DFT results

rev-vdW-DF2 gives O adsorbed on Ru(101̄1) (1.5 O atoms/nm², most stable site) a height of O above the clean surface's top atoms of 1.27 Å, a distance from O to the nearest Ru of 2.01 Å and a Bader charge of O of -0.82 e.
rev-vdW-DF2 gives the transition state for O diffusion into Si/Ti-terminated Ti₅Si₃(0001) (the most weakly bound atom of an adsorbed layer of 10.4 O atoms/nm² (5 per cell), with the others left on the surface, between its most stable site on the surface and that up to 2.15 Å deep) (remark: the saddle leads to a state with another adatom moved) a height of O above the clean surface's top atoms of -0.08 Å, a distance from O to the nearest Si of 1.71 Å, a distance from O to the nearest Ti of 1.88 Å, a distance from O to the nearest other O of the layer of 2.35 Å and a Bader charge of O of -1.39 e.
rev-vdW-DF2 predicts that the saddle point for O migration into the Si-terminated (021) surface of ZrSi₂ (axes c < a < b, the most weakly bound atom of an adsorbed layer of 4.9 O atoms/nm² (3 per cell), with the others left on the surface, between its most stable site up to 2.58 Å deep and that 2.58 to 5.16 Å deep) has a height of O above the clean surface's top atoms of -3.49 Å, a distance from O to the nearest Si of 1.66 Å, a distance from O to the nearest Zr of 2.09 Å, a distance from O to the nearest other O of the layer of 4.22 Å and a Bader charge of O of -1.54 e.
rev-vdW-DF2 gives subsurface interstitial O under the Al/Rh-terminated RhAl(110) surface (1.3 O atoms/nm², most stable site up to 2.15 Å deep) a height of O above the clean surface's top atoms of -1.44 Å, a distance from O to the nearest Al of 1.80 Å, a distance from O to the nearest Rh of 2.03 Å and a Bader charge of O of -1.36 e.